First-principles data

When a surface Hf atom (bonded to 6 O, and to N of the adsorbate; 0.8 Å below the adsorbate-free surface's top heavy atom; one of 2 alike) beside intact adsorbed SiH2(NHtBu)2 on clean (-111)-oriented monoclinic HfO2 surface (coverage 0.76 per nm²) is calculated with PBEsol ΔSCF on r2SCAN+rVV10 geometries (remark: its lab check passed, but had no case like this; at best metastable, as a reacted form is lower; less sure for a transition metal in a compound), the Hf 4f7/2 core-level shift with respect to the substrate line is -0.04 eV.